Calculated properties

double perovskite Ca2MgIrO6 was studied in DFT (r2SCAN), where its maximum magnetic moment on an individual atom equals 1.14 μ_B, its magnetization equals 0.00 T and its E(lowest non-FM order) − E(FM) equals -53 meV per magnetic atom.

Ca2As7I [P213] was studied in hybrid DFT (HSE06), where its calculated band gap equals 1.92 eV.

InGa2O3N [R3m, no. 160] was studied in hybrid DFT (HSE06), where its atomic volume equals 11.5 Å^3/atom.

La2IrI2 [R-3m] was studied in DFT (r2SCAN), where its density equals 6.65 g/cc, its E_coh per atom equals 4.79 eV/atom and its density of states at the Fermi level equals 0.32 per eV per atom.

Within r2SCAN+rVV10, Lu14ZrTe18 [P1, no. 1] is found to have a formation energy from the elements of -1.42 eV/atom.

V5S4 [I4/m, no. 87] was studied in DFT (r2SCAN), where its maximum magnetic moment on an individual atom equals 1.36 μ_B and its magnetization equals 0.00 T.

monoclinic BaIrO3 [C2/m] was studied in DFT (r2SCAN), where its formation energy from the elements equals -1.81 eV/atom.

Within DFT (r2SCAN), PmTa26C27 [P-3m1, no. 164] is found to have a density of 14.08 g/cc, an E_compound − E_competing phases of 28 meV atom⁻¹ and a density of states at the Fermi level of 0.29 per eV per atom.

K2Ba10Si4O19 [P4/m, no. 83] was studied in hybrid DFT (HSE06), where its calculated band gap equals 3.19 eV.

ZrTiFeNiSb2 [I212121] was studied in r2SCAN+rVV10, where its formation energy from the elements equals -0.62 eV/atom.

Within DFT (r2SCAN), the (11-23) facet of LuHf2Os6 [R-3m, no. 166] is found to have a surface energy of 2.78 J m⁻².

The (11-1) facet of LuWO4 [P2/c, no. 13] was studied in r2SCAN+U+rVV10, where its surface energy equals 1.14 J m⁻².

GeO2 [I4/m, no. 87] was studied in DFT (r2SCAN), where its density equals 5.87 g/cc, its E_compound − E_competing phases equals 35 meV atom⁻¹ and its E_coh per atom equals 4.97 eV/atom. Experiment gives GeO2 (phase not stated) a density of 4.228 g/cm³ (given as specific gravity). Experiment gives GeO2 (rutile, P42/mnm) a cohesive energy of 340.9 kcal/mol.

Within DFT (r2SCAN), Ca(BF4)2 [P4/nnc, no. 126] is found to have a net spin moment of 0.00 μB per atom.

Sr8Au2Se7 [R-3m] (no spin) was studied in r2SCAN+rVV10, where its formation energy from the elements equals -2.07 eV/atom.

Lu11AgTa4O28 [P1] (no spin) was studied in r2SCANh, where its calculated band gap equals 1.92 eV.